Calculated properties

| crystal | symmetry | method | result |
|---|---|---|---|
| BaNi₃ | R-3m, No. 166 | SevenNet-0 (machine-learned potential) | lowest optical phonon frequency at Γ (imaginary shown as negative) 56.00 cm^-1 |
| Mo₂CuAl₉ | P312, No. 149 | DFT (r2SCAN) | volume per atom 14.9 Å³/atom |
| ordered TaPTe₀.₂₅Se₀.₇₅ | C2, No. 5 | hybrid DFT (HSE06) | volume per atom 17.7 Å³/atom |
| full-Heusler LiRhGa₂ | - | SG4 | electronic density of states near the Fermi level (within about 0.2 eV) 0.369 states/eV per atom; mean Fermi speed 8.431 10⁵ m/s; directionally averaged bare plasma frequency 7.401 eV; orientation-averaged ρλ product 8.071 10⁻¹⁶ Ω m² |